Calculated properties

| formula | space group | system | functional | exfoliation energy per unit area (HSE06+TS-vdW) [meV/Å²] |
|---|---|---|---|---|
| monoclinic Ba₅Sb₂Te₅F₆ | Cm, monoclinic | scheme: MBD-FI, parts: layers | HSE06+TS | 27.1 |